formula & case & theory & remark & result \\
\hline
Ga_Mg-doped MgZnO2 (Pmc2_1, 3.12% of Mg sites, 6.6×10^20 cm^-3) & atomically ordered alloy, neutral dopants on a regular lattice, r2SCAN cell of the dopant-free crystal, SOC off & LAK on r2SCAN geometries & the same calculation in HSE06 missed its lab check & optical effective mass along a (undoped host with as many electrons in rigid bands) 0.432 m_e; optical effective mass along b (undoped host with as many electrons in rigid bands) 0.449 m_e; optical effective mass along c (undoped host with as many electrons in rigid bands) 0.442 m_e \\
MgZnO2 in space group Pmc2₁ doped to 1.3×10²¹ cm⁻³ with Ga on the Mg sublattice (6.25% of sites) & atomically ordered alloy, neutral dopants on a regular lattice, r2SCAN cell of the dopant-free crystal, SOC off & LAK on r2SCAN geometries & the same calculation in HSE06 missed its lab check & optical effective mass along a (undoped host with as many electrons in rigid bands) 0.496 m_e; optical effective mass along b (undoped host with as many electrons in rigid bands) 0.514 m_e; optical effective mass along c (undoped host with as many electrons in rigid bands) 0.505 m_e \\
MgZnO2 (Pmc21) with Sb on 3.12% of the Mg sites (6.6×10²⁰ cm⁻³) & ordered alloy, periodic array of neutral dopants, at the undoped r2SCAN lattice, no spin-orbit coupling & r2SCAN & the same calculation in HSE06 missed its lab check & optical effective mass along a (undoped host with as many electrons in rigid bands) 0.429 m_e; optical effective mass along b (undoped host with as many electrons in rigid bands) 0.448 m_e; optical effective mass along c (undoped host with as many electrons in rigid bands) 0.439 m_e \\
beta-Ga2O3 (C2/m) containing 3.2×10²¹ iodine atoms per cubic centimeter in place of 5.56% of its oxygen atoms & periodic array of neutral dopants, site next to 3 Ga (1 tetrahedral), undoped r2SCAN lattice, no SOC & LAK on r2SCAN geometries & the same calculation in HSE06 missed its lab check & optical effective mass along a (undoped host with as many electrons in rigid bands) 0.614 m_e; optical effective mass along b (undoped host with as many electrons in rigid bands) 0.578 m_e; optical effective mass normal to a and b (undoped host with as many electrons in rigid bands) 0.570 m_e \\